native tungsten oxide, modeled as amorphous WO3 with 4.1 OH groups per nm², relative to amorphous SiO2 with 4.1 OH groups per nm², initial uptake of bis(acetylacetonato)dicarbonylruthenium with no inhibitor, precursor at 10 Pa | transition-state theory on optB88-vdW//r²SCAN+rVV10 (no better than guessing on published processes) (remark: r2SCAN+rVV10 missed its lab check on sticking probabilities; first steps on ideal surfaces, not a film's selectivity; one patch of a glass that a learned potential made; the slab has a lower form; this approach missed its lab check on selectivity; uptake on SiO2 is rough; uptake on oxidised W may be too high) | decimal log of the ratio of uptake rates on oxidized W and on SiO2 at 250 °C 6.8 | decimal log of the ratio of uptake rates on oxidized W and on SiO2 at 350 °C 5.1